{"compound": "TiMoS4", "space_group": "P-6m2", "method": "LDA", "remark": "doubtful: it includes the strain energy of another functional's geometry", "formation energy per atom [eV per atom]": -1.2}
{"compound": "Cr₃Au₃C", "space_group": "Fd-3m", "method": "PBE", "formation energy per atom [eV per atom]": 0.8}
{"compound": "SnMoS2Se2", "space_group": "P3m1", "method": "PBE", "remark": "doubtful: it includes the strain energy of another functional's geometry", "formation energy per atom [eV per atom]": -0.3}
{"compound": "CdMn3Se4", "space_group": "P3m1", "method": "PBE", "formation energy per atom [eV per atom]": -0.4}
{"compound": "HfTaC₂", "space_group": "R-3m", "method": "r²SCAN", "formation energy per atom [eV per atom]": -1.0}
{"compound": "Y₄Ni₉Ge₅", "space_group": "R-3m", "method": "PBE", "formation energy per atom [eV per atom]": -0.6}
{"compound": "SrY", "space_group": "Cmmm", "method": "PBEsol", "formation energy per atom [eV per atom]": 0.3}
{"compound": "SnGeBi₄S₈", "space_group": "C2/m", "method": "rev-vdW-DF2", "formation energy per atom [eV per atom]": -0.5}